First-principles data

Formula & Symmetry & Theory & Remark & Energy of mixing from Cd6S5Se and Cd6Te5Se in the Cm structure [meV/atom] \\
\hline
monoclinic Cd6TeS4Se & No. 8 & DFT (LDA) & doubtful: it includes the strain energy of another functional's geometry & 17.68 \\